Computed values

crystal & symmetry & method & remark & magnetic moment [μB/atom] \\
\hline
KBaInWO6 & F-43m & r2SCAN & - & 0.00 \\
claudetite (As$_2$O$_3$) & P2$_1$/c, no. 14 & r²SCAN+rVV10 & - & 0.00 \\
Ti2Os2Ir2ZnSi & R-3m & r2SCAN & - & 0.00 \\
orthorhombic ordered Cd$_{0.5}$Zn$_{0.5}$O & Pna2$_1$, no. 33 & r2SCAN & - & 0.00 \\
MgVO2 & R-3m & r²SCAN+U & - & 0.00 \\
MgBe2H6 & P-31m & HSE06 & - & 0.00 \\
CuNb$_2$C MAX phase & - & PBEsol & - & 0.00 \\
tetragonal HgCu$_2$SiSe$_4$ & I$\bar{4}$2m, no. 121 & r2SCAN & - & 0.00 \\
tetragonal SnMgSb$_2$ & I$\bar{4}$2d, no. 122 & HSE06+D3 & - & 0.00 \\
rhombohedral AlGa$_{12}$InN$_{14}$ & R3, no. 146 & r2SCAN & - & 0.00 \\
tetragonal BeB$_2$S$_4$ & I$\bar{4}$, no. 82 & PBEsol & - & 0.00 \\
orthorhombic SnCaSCl$_2$ & Imm2, no. 44 & r²SCAN+rVV10 & - & 0.00 \\
hexagonal TiBr$_2$ & P6$_3$/mmc, no. 194 & r²SCAN+D4 & - & 0.00 \\
orthorhombic GeTeSe & I2$_1$2$_1$2$_1$, no. 24 & r²SCAN+rVV10 & - & 0.00 \\
IrZnGa2 & P42nm & r2SCAN & - & 0.00 \\
Si13F42 & Pm & HSE06 & - & 0.00 \\
hexagonal Ti$_4$Cu$_3$Li$_2$Na$_3$O$_{12}$ & P$\bar{6}$2m, no. 189 & r²SCAN+U & - & 0.00 \\
triclinic Cu$_2$BF$_7$ & P$\bar{1}$, no. 2 & r²SCAN+U+rVV10 & - & 0.00 \\
tetragonal ordered In$_{0.5}$Ga$_{0.5}$Te & I4/mcm, no. 140 & HSEsol & - & 0.00 \\
cubic InNb$_6$Si & F4$_1$32, no. 210 & r2SCAN & - & 0.00 \\
cubic NiMg & Fd$\bar{3}$m, no. 227 & r2SCAN & the magnetic order is undecided & 0.00 \\
Ca6Al4Sb7As & Pm & r2SCAN & - & 0.00 \\
triclinic V$_2$CrAlO$_8$ & P$\bar{1}$, no. 2 & r²SCAN+U & - & 0.00 \\
SrCuTeF & P4/nmm & r2SCAN & - & 0.00 \\